Computed values

ScVSbO6 (C2/c, no. 15) / r²SCAN+U shifted to the HSE06 gap / long-wavelength refractive index: 2.13 / high-frequency dielectric constant: 4.52 / refractive index at 589 nm: 2.22 / double refraction at long wavelengths: 0.170 / 589 nm birefringence: 0.226 / photon energy hν at the 1 per micron onset of direct absorption: 2.77 eV
BaPdSc2Se4 (Cmcm, no. 63) / r²SCAN shifted to the HSE06 gap / long-wavelength refractive index: 3.04 / high-frequency dielectric constant: 9.23 / refractive index at 589 nm: 3.58 / double refraction at long wavelengths: 0.222 / 589 nm birefringence: 0.568 / photon energy hν at the 1 per micron onset of direct absorption: 1.24 eV
CrTi2F9 (C2, no. 5) / r²SCAN+U shifted to the HSE06 gap / long-wavelength refractive index: 1.53 / high-frequency dielectric constant: 2.33 / refractive index at 589 nm: 1.57 / double refraction at long wavelengths: 0.028 / 589 nm birefringence: 0.048 / photon energy hν at the 1 per micron onset of direct absorption: 3.27 eV
C2H4N3O4PZn (Pca21, no. 29) / r²SCAN+rVV10 shifted to the HSE06 gap / long-wavelength refractive index: 1.63 / high-frequency dielectric constant: 2.65 / refractive index at 589 nm: 1.64 / double refraction at long wavelengths: 0.103 / 589 nm birefringence: 0.109 / reciprocal dispersive power: 55
TlCuPu2Se4 (Cmcm, no. 63) / r²SCAN+rVV10 shifted to the HSE06 gap / long-wavelength refractive index: 2.89 / high-frequency dielectric constant: 8.36 / refractive index at 589 nm: 3.08 / double refraction at long wavelengths: 0.131 / 589 nm birefringence: 0.302 / photon energy hν at the 1 per micron onset of direct absorption: 1.42 eV
Cu3TaTe2Se2 (Cmm2) / r²SCAN+rVV10 shifted to the HSE06 gap / long-wavelength refractive index: 2.86 / high-frequency dielectric constant: 8.20 / refractive index at 589 nm: 3.26 / double refraction at long wavelengths: 0.120 / 589 nm birefringence: 0.186 / photon energy hν at the 1 per micron onset of direct absorption: 2.52 eV
Ca5MnO6 (C2/m) / r²SCAN+U shifted to the HSE06 gap / long-wavelength refractive index: 1.86 / high-frequency dielectric constant: 3.46 / refractive index at 589 nm: 1.89 / double refraction at long wavelengths: 0.005 / 589 nm birefringence: 0.005 / reciprocal dispersive power: 40
LiHI3 (P-1) / r²SCAN+rVV10 shifted to the HSE06 gap / long-wavelength refractive index: 2.19 / high-frequency dielectric constant: 4.78 / refractive index at 589 nm: 2.41 / double refraction at long wavelengths: 0.760 / 589 nm birefringence: 1.170 / photon energy hν at the 1 per micron onset of direct absorption: 2.75 eV
CaMn2Sb2 (P-3m1, no. 164) / r²SCAN+rVV10 shifted to the HSE06 gap / long-wavelength refractive index: 3.11 / high-frequency dielectric constant: 9.67 / refractive index at 589 nm: 3.87 / double refraction at long wavelengths: 0.121 / 589 nm birefringence: 0.340 / photon energy hν at the 1 per micron onset of direct absorption: 1.94 eV
TlI (Cmcm) / r²SCAN shifted to the HSE06 gap + SOC / long-wavelength refractive index: 2.64 / high-frequency dielectric constant: 6.94 / refractive index at 589 nm: 3.02 / double refraction at long wavelengths: 0.110 / 589 nm birefringence: 0.184 / photon energy hν at the 1 per micron onset of direct absorption: 2.29 eV [experimental value: refractive index 2.72 (at 650 nm, 298 K), electronic permittivity 7.7 (square of refractive index, labelled sodium D line)]
GdHIF (R-3m, no. 166) / r²SCAN+rVV10 shifted to the HSE06 gap / long-wavelength refractive index: 2.07 / high-frequency dielectric constant: 4.27 / refractive index at 589 nm: 2.12 / double refraction at long wavelengths: 0.041 / 589 nm birefringence: 0.046 / reciprocal dispersive power: 30
Rb3YU2Te6 (C2/m, no. 12) / r²SCAN+rVV10 shifted to the HSE06 gap / long-wavelength refractive index: 2.51 / high-frequency dielectric constant: 6.28 / refractive index at 589 nm: 2.24 / double refraction at long wavelengths: 0.284 / 589 nm birefringence: 0.133 / photon energy hν at the 1 per micron onset of direct absorption: 1.31 eV
Li3Sc3TiSe8 (R-3m, no. 166) / r²SCAN shifted to the HSE06 gap / long-wavelength refractive index: 2.85 / high-frequency dielectric constant: 8.12 / refractive index at 589 nm: 3.17 / double refraction at long wavelengths: 0.365 / 589 nm birefringence: 0.412 / photon energy hν at the 1 per micron onset of direct absorption: 1.41 eV
SiS (Cmc21, no. 36) / r²SCAN+rVV10 shifted to the HSE06 gap / long-wavelength refractive index: 2.64 / high-frequency dielectric constant: 6.96 / refractive index at 589 nm: 2.41 / double refraction at long wavelengths: 0.478 / 589 nm birefringence: 0.641 / photon energy hν at the 1 per micron onset of direct absorption: 0.98 eV
BaLaAgTe2S (Cmcm, no. 63) / r²SCAN+rVV10 shifted to the HSE06 gap / long-wavelength refractive index: 2.70 / high-frequency dielectric constant: 7.28 / refractive index at 589 nm: 3.05 / double refraction at long wavelengths: 0.061 / 589 nm birefringence: 0.132 / photon energy hν at the 1 per micron onset of direct absorption: 2.23 eV
RbBiO2 (C2/c, no. 15) / r²SCAN shifted to the HSE06 gap / long-wavelength refractive index: 1.97 / high-frequency dielectric constant: 3.89 / refractive index at 589 nm: 2.04 / double refraction at long wavelengths: 0.168 / 589 nm birefringence: 0.197 / reciprocal dispersive power: 18
LiCa2Br5 (Cmcm) / r²SCAN+rVV10 shifted to the HSE06 gap / long-wavelength refractive index: 1.72 / high-frequency dielectric constant: 2.95 / refractive index at 589 nm: 1.75 / double refraction at long wavelengths: 0.013 / 589 nm birefringence: 0.013 / reciprocal dispersive power: 34
Tl2GeBrCl3 (I4mm, no. 107) / r²SCAN+rVV10 shifted to the HSE06 gap / long-wavelength refractive index: 2.33 / high-frequency dielectric constant: 5.45 / refractive index at 589 nm: 2.68 / double refraction at long wavelengths: 0.076 / 589 nm birefringence: 0.377 / photon energy hν at the 1 per micron onset of direct absorption: 1.95 eV
KCuPdF6 (P2, no. 3) / r²SCAN shifted to the HSE06 gap / long-wavelength refractive index: 1.59 / high-frequency dielectric constant: 2.53 / refractive index at 589 nm: 1.73 / double refraction at long wavelengths: 0.123 / 589 nm birefringence: 0.362 / photon energy hν at the 1 per micron onset of direct absorption: 2.10 eV
CdGeI4 (C2/m, no. 12) / r²SCAN+rVV10 shifted to the HSE06 gap / long-wavelength refractive index: 2.52 / high-frequency dielectric constant: 6.33 / refractive index at 589 nm: 2.73 / double refraction at long wavelengths: 0.083 / 589 nm birefringence: 0.126 / reciprocal dispersive power: 8.7
Cs2RbAcCl6 (C2/m, no. 12) / r²SCAN+rVV10 shifted to the HSE06 gap / long-wavelength refractive index: 1.60 / high-frequency dielectric constant: 2.55 / refractive index at 589 nm: 1.62 / double refraction at long wavelengths: 0.011 / 589 nm birefringence: 0.011 / reciprocal dispersive power: 46
NdAlGe2O7 (P21/c) / r²SCAN shifted to the HSE06 gap / long-wavelength refractive index: 1.80 / high-frequency dielectric constant: 3.24 / refractive index at 589 nm: 1.82 / double refraction at long wavelengths: 0.051 / 589 nm birefringence: 0.053 / reciprocal dispersive power: 54
K4AsBr (I41/amd, no. 141) / r²SCAN+rVV10 shifted to the HSE06 gap / long-wavelength refractive index: 2.26 / high-frequency dielectric constant: 5.09 / refractive index at 589 nm: 2.53 / double refraction at long wavelengths: 0.004 / 589 nm birefringence: 0.389 / photon energy hν at the 1 per micron onset of direct absorption: 0.87 eV
Ag2PtCl2F4 (C2/m) / r²SCAN shifted to the HSE06 gap / long-wavelength refractive index: 2.06 / high-frequency dielectric constant: 4.24 / refractive index at 589 nm: 2.16 / double refraction at long wavelengths: 0.154 / 589 nm birefringence: 0.187 / photon energy hν at the 1 per micron onset of direct absorption: 2.96 eV
dolomite CaMg(CO3)2 / r²SCAN shifted to the HSE06 gap / long-wavelength refractive index: 1.63 / high-frequency dielectric constant: 2.64 / refractive index at 589 nm: 1.64 / double refraction at long wavelengths: 0.170 / 589 nm birefringence: 0.177 / reciprocal dispersive power: 71 [experimental value: refractive index 1.61 (dolomite, powder, mean index), size of the birefringence 0.179 (dolomite, single crystal, at 589 nm, maximum birefringence)]
ordered Ba0.5Ca0.5Se (R-3m, no. 166) / r²SCAN+rVV10 shifted to the HSE06 gap / long-wavelength refractive index: 2.23 / high-frequency dielectric constant: 4.99 / refractive index at 589 nm: 2.36 / double refraction at long wavelengths: 0.015 / 589 nm birefringence: 0.024 / reciprocal dispersive power: 13
hungchaoite (MgB4O5(OH)4·7H2O) / r²SCAN+rVV10 shifted to the HSE06 gap / long-wavelength refractive index: 1.48 / high-frequency dielectric constant: 2.18 / refractive index at 589 nm: 1.49 / double refraction at long wavelengths: 0.036 / 589 nm birefringence: 0.036 / reciprocal dispersive power: 91 [experimental value: refractive index 1.485 (hungchaoite, at 589 nm, single value for anisotropic crystal)]
OsBr2Cl6 (P21/c, no. 14) / r²SCAN+rVV10 shifted to the HSE06 gap / long-wavelength refractive index: 2.38 / high-frequency dielectric constant: 5.67 / refractive index at 589 nm: 2.50 / double refraction at long wavelengths: 0.645 / 589 nm birefringence: 0.421 / photon energy hν at the 1 per micron onset of direct absorption: 1.78 eV
TlPaTiO5 (C2/c) / r²SCAN shifted to the HSE06 gap / long-wavelength refractive index: 2.04 / high-frequency dielectric constant: 4.16 / refractive index at 589 nm: 2.09 / double refraction at long wavelengths: 0.060 / 589 nm birefringence: 0.065 / reciprocal dispersive power: 28
KTl2TmF6 (P21/c, no. 14) / r²SCAN shifted to the HSE06 gap / long-wavelength refractive index: 1.65 / high-frequency dielectric constant: 2.73 / refractive index at 589 nm: 1.68 / double refraction at long wavelengths: 0.011 / 589 nm birefringence: 0.012 / reciprocal dispersive power: 37
Rb6CaI8 (R-3, no. 148) / r²SCAN shifted to the HSE06 gap + SOC / long-wavelength refractive index: 1.77 / high-frequency dielectric constant: 3.12 / refractive index at 589 nm: 1.81 / double refraction at long wavelengths: 0.004 / 589 nm birefringence: 0.005 / reciprocal dispersive power: 25
K3YU2Te6 (C2/m) / r²SCAN+rVV10 shifted to the HSE06 gap / long-wavelength refractive index: 2.55 / high-frequency dielectric constant: 6.52 / refractive index at 589 nm: 2.24 / double refraction at long wavelengths: 0.320 / 589 nm birefringence: 0.134 / photon energy hν at the 1 per micron onset of direct absorption: 1.28 eV